Computed values

The (110) surface of MgZrZn2 (P4/mmm) (6.5 Å film) was studied in LDA, where its work function equals 3.49 eV.
Within r2SCAN, the (11-20) surface plane of Al3NiCo3 (R3m, no. 160) (4.0 Å film) (remark: doubtful) is found to have a work function of 4.28 eV.
Within PBEsol, the (100) surface plane of RuGdSi (P4/nmm, no. 129) (4.2 Å film) is found to have a work function of 3.64 eV.
Within r2SCAN, the (110) surface of TiNb (P4/mmm) (12.1 Å film) is found to have a work function of 4.66 eV.
Within PBEsol, the (001) surface plane of Nb10Ti (C2/m, no. 12) (18.5 Å film) is found to have a work function of 3.84 eV.
Within r2SCAN, the (100) surface plane of RhRuCaAs2 (I-4m2, no. 119) (6.1 Å film) is found to have a work function of 4.07 eV.
Within N12-SX, Nb substituting for W in a sheet of Ag2WSe4 (1 in 4) is found to have a work function of 5.57 eV.
A sheet of WVS4 (Pmma) (1 layer) was studied in optB88-vdW, where its work function equals 6.12 eV.
Within PBEsol, the (100) surface plane of CuPdPtHf (I-4m2, no. 119) (5.9 Å film) is found to have a work function of 4.46 eV.
A thin film exposing the (110) face of ZnCuTi4 (about 10 Å thick) was studied in HSE06 (remark: doubtful: the cells may be in different spin or electronic states, so their differences needn't come from the stated change), where its work function equals 4.29 eV.
The (110) surface plane of AuRuTa (I4mm, no. 107) (9.3 Å film) was studied in HSE06 (remark: doubtful), where its work function equals 4.88 eV.
Within v2-sregTM, the (10-10) surface plane of hexagonal zirconium monoxide (16.7 Å film) is found to have a work function of 3.71 eV.